In2Ga2P3As in R3m, #160, neutral gallium-on-indium antisite defect (site 2 of 4), 48-atom host supercell by DFT (r2SCAN) → calculated largest energy gap near the Fermi level 0.581 eV, calculated E_LUMO − E_HOMO 0.581 eV
francium rubidium bismuth fluoride Fr2RbBiF6 in Fm-3m, #225, neutral francium-on-rubidium antisite defect, 40-atom host supercell by DD-RSH-CAM → calculated largest energy gap near the Fermi level 8.332 eV, calculated E_LUMO − E_HOMO 8.332 eV
In5Ga2P5As2 in Imm2, #44, silicon substitutional on arsenic (next to 4 In), 1 out of 4 by hybrid DFT (HSE06) (remark: doubtful: the cell isn't fully relaxed) → calculated largest energy gap near the Fermi level 0.792 eV, calculated E_LUMO − E_HOMO 0.000 eV
Sr3Sn2O7 in Cmcm, H substituting for O (site 1 of 4), 1 in 28 by DFT (PBEsol) (remark: doubtful: the moment doesn't fit the electron count, so bands are partly filled on this k-mesh) → calculated largest energy gap near the Fermi level 2.578 eV, calculated E_LUMO − E_HOMO 0.000 eV
BaHOI in Pnma by hybrid DFT (HSE06) → calculated largest energy gap near the Fermi level 5.133 eV, calculated E_LUMO − E_HOMO 5.133 eV
HfZr3S6Se2 in Cm, #8, bismuth substitutional on selenium (site 1 of 2), 25% Bi substitution by rVV10 → calculated largest energy gap near the Fermi level 0.204 eV, calculated E_LUMO − E_HOMO 0.000 eV
strontium copper fluoride SrCuF4 in I4/mcm, #140, manganese substitutional on copper, 1 out of 4 by hybrid DFT (HSE06) (remark: doubtful) → calculated largest energy gap near the Fermi level 2.809 eV
Pb2Sn2SeTe3 in P1, #1, neutral tellurium monovacancy (site 1 of 3), 32-atom host supercell by DFT (r2SCAN) → calculated largest energy gap near the Fermi level 0.200 eV, calculated E_LUMO − E_HOMO 0.200 eV
ordered Sc0.5Ga0.5N in P3m1, #156 by revTPSS → calculated largest energy gap near the Fermi level 2.056 eV, calculated E_LUMO − E_HOMO 2.056 eV
zinc cadmium telluride Zn2CdTe3 in Cmc21, #36, neutral zinc monovacancy, 36-atom host supercell by DFT (r2SCAN) → calculated largest energy gap near the Fermi level 1.591 eV, calculated E_LUMO − E_HOMO 0.000 eV
Zn4SnGeO8 in C2/m, neutral O vacancy (next to 1 Sn and 3 Zn), 28-atom cell by hybrid DFT (HSE06) → calculated largest energy gap near the Fermi level 2.329 eV, calculated E_LUMO − E_HOMO 2.329 eV
ordered Ge0.5625Si0.4375 in Cm, #8 by hybrid DFT (HSE06) → calculated largest energy gap near the Fermi level 1.029 eV, calculated E_LUMO − E_HOMO 1.029 eV